With LAK on r2SCAN geometries, we obtain for Zn2SnO4 (P4122) with 25% of the Sn sites occupied by Mo (3.1×10²¹ cm⁻³) (periodic array of neutral dopants, at the undoped r2SCAN lattice, no spin-orbit coupling) (remark: not checked against measurements) a total moment μ_tot per dopant of 2 μB, a local magnetization on Mo of 1.71 μB and a magnetic moment on the nearest neighbors of Mo of 0.08 μB.
Calculations on Ge-substituted AlAs (F-43m, 3.12% Ge occupancy on the As site, 6.8×10²⁰ cm⁻³) (periodic array of neutral dopants, at the undoped r2SCAN lattice, no spin-orbit coupling) with HSE06 on r2SCAN geometries (remark: not checked against measurements; unreliable, as the coarse k-mesh may polarize the carriers falsely) yield a total moment μ_tot per dopant of 1 μB, a local magnetization on Ge of 0.14 μB and a magnetic moment on the nearest neighbors of Ge of 0.05 μB.